DFT results

At the DFT (r2SCAN) level, Ba2AuZn3 in Fmmm shows an electronic density of states near the Fermi level (within about 0.4 eV) of 0.701 states/eV per atom. At the DFT-PBEsol level, Ni3Au2CuSn6 in P-31m shows a cell volume per atom of 18.7 Å^3/atom. At the DFT (r2SCAN) level, neutral Ni(Mn) in Ca3MnNiO6 in R-3c (simulation box of 44 atoms) (remark: not the ground state) shows a net magnetic moment of the simulation cell (spin only) of 17 Bohr magnetons and a maximum spin magnetic moment on a single atom of 2.584 Bohr magnetons. According to r2SCAN+SOC, neutral V(Ta) (17-fold site) in Ta3GeN in Cmcm (supercell size: 30 atoms, reference: pure elements) (remark: doubtful: it includes the strain energy of another functional's geometry) has an energy of formation of 1.68 eV. According to DFT-PBEsol, a neutral Fe-on-V antisite in V6FeIr in Pm-3 (32-atom cell, from the pure elements) has an energy of formation of 0.41 eV. According to rev-vdW-DF2, W3Se5Te in Cm has a cell volume per atom of 21.6 Å^3/atom. At the DFT (r2SCAN) level, Bi(Sn) (next to 2 Si and 2 Sn) in Sn4Ge3Si5 in Pm (1 of 8 replaced) shows an a of 7.249 Å, a unit cell dimension b of 4.159 Å, a unit-cell parameter c of 10.22 Å, a doped-site bond distance d_avg, averaged over the 4 nearest neighbours of 2.764 Å and a lattice volume change on a per-atom basis of 1.172 %. At the DFT (LDA) level, In2GaAlN2P2 in P1 shows a calculated band gap of 0.00 eV. According to PET-OMat-S (machine-learned potential), W(Cu) in stannite copper zinc germanium selenide (1 of 8 replaced) has a ΔE_sub of 2.89 eV. At the DFT-PBEsol level, the (110) surface of Mn2Fe3Pd3Ni2 in P4mm (5.7 Å film) (remark: not the ground state) shows an average nearest-neighbor distance of 2.493 Å, a geometric slab thickness excluding atomic radii of 4.223 Å and a minimum interatomic distance of 2.335 Å. At the DFT-PBEsol level, neutral Mo(Cr) in Mo3Cr in Pm-3n (simulation box of 32 atoms) shows an electronic density of states near the Fermi level (within about 0.4 eV) of 0.758 states/eV per atom. At the DFT-PBEsol level, Mn(Rh) in MgZrRuRh in F-43m (1 of 8 replaced) shows an electronic density of states near the Fermi level (within about 0.4 eV) of 0.559 states/eV per atom, a spin polarization near the Fermi level of -9.06 %, a net magnetic moment of the simulation cell (spin only) of 3.626 Bohr magnetons and a maximum spin magnetic moment on a single atom of 3.248 Bohr magnetons. According to r2SCAN+rVV10, neutral H(i) in RbMnVBr6 in P312 (simulation box of 27 atoms) (remark: doubtful: the cells may be in different spin or electronic states, so their differences needn't come from the stated change) has an electronic density of states near the Fermi level (within about 0.4 eV) of 0.201 states/eV per atom. At the DFT-PBEsol level, a (001) slab of Pd2InSb in P21/c (15.4 Å thin film) shows an electronic density of states near the Fermi level (within about 0.2 eV) of 0.382 states/eV per atom. According to DFT-PBEsol, the (010) surface of Ta5Pd in Cmmm (13.5 Å film) has a surface energy of 2.98 J/m². According to DFT (r2SCAN), a neutral Ge vacancy in CdZnGeO4 in I212121 (28-atom cell, from the pure elements) has an energy of formation of 10.42 eV.